DFT results

r2SCAN run on PuPdIn [P63/mmc, no. 194] finished: nearest-neighbour Pd–In distance = 2.88 Å, nearest-neighbour Pu–Pu distance = 2.93 Å
r2SCAN+rVV10 run on CsAgScCl5 [C2/c] finished: nearest-neighbour Sc–Cl distance = 2.46 Å, nearest-neighbour Ag–Cl distance = 2.59 Å, nearest-neighbour Cs–Cl distance = 3.36 Å
r2SCAN+rVV10 run on BaSrMgAsP [Cmc21, no. 36] finished: nearest-neighbour Mg–As distance = 2.66 Å, nearest-neighbour Mg–P distance = 2.74 Å, nearest-neighbour Sr–As distance = 3.03 Å, nearest-neighbour Ba–As distance = 3.18 Å
r2SCAN run on Zr5ZnAs3 [P63/mcm, no. 193] finished: nearest-neighbour Zr–Zn distance = 2.68 Å, nearest-neighbour Zr–As distance = 2.82 Å, nearest-neighbour Zr–Zr distance = 2.82 Å
r2SCAN run on CoRh3Pt2 [C2/m, no. 12] finished: nearest-neighbour Co–Pt distance = 2.65 Å, nearest-neighbour Rh–Pt distance = 2.65 Å, nearest-neighbour Co–Rh distance = 2.66 Å
r2SCAN run on NaCdScF6 [P42nm, no. 102] finished: nearest-neighbour Sc–F distance = 2.02 Å, nearest-neighbour Cd–F distance = 2.21 Å, nearest-neighbour Na–F distance = 2.24 Å
r2SCAN run on CaGd4O7 [P-1, no. 2] finished: nearest-neighbour Gd–O distance = 2.15 Å, nearest-neighbour Ca–O distance = 2.20 Å
r2SCAN+U run on Mn2GaCrO6 [P1, no. 1] finished: nearest-neighbour Mn–O distance = 1.90 Å, nearest-neighbour Ga–O distance = 1.91 Å, nearest-neighbour Cr–O distance = 1.96 Å
r2SCAN run on KNOF2 [Pnma, no. 62] finished: nearest-neighbour N–O distance = 1.11 Å, nearest-neighbour N–F distance = 1.95 Å, nearest-neighbour K–F distance = 2.64 Å
r2SCAN run on LaRu2SbN [Cmcm, no. 63] finished: nearest-neighbour Ru–N distance = 1.84 Å, nearest-neighbour Ru–Sb distance = 2.65 Å, nearest-neighbour La–N distance = 2.82 Å
r2SCAN run on Zr8Co3Cu [C222, no. 21] finished: nearest-neighbour Zr–Co distance = 2.67 Å, nearest-neighbour Co–Cu distance = 2.73 Å, nearest-neighbour Zr–Cu distance = 2.75 Å
r2SCAN run on Sr4CaCr2O6S2 [P-4m2] finished: nearest-neighbour Cr–O distance = 1.88 Å, nearest-neighbour Sr–O distance = 2.45 Å, nearest-neighbour Ca–S distance = 2.71 Å